Calculated properties

CoSO4 (space group Cmcm), pressure: 1.5 GPa by r²SCAN -> lowest zone-centre optic mode frequency (negative when imaginary) 95.85 1/cm
Na6Cr6NiO14 (space group R-3) by r²SCAN -> magnetic moment per atom 0.67 μB per atom